ZrPd12Ge2Si3 (space group P-6) / PET-OMAD-S (machine-learned potential) (remark: doubtful: the cell and its end members may not have kept one structure) / enthalpy of mixing ΔH_mix from the P-6 end members Pd4GeSi and Pd4ZrSi: 2.948 meV per atom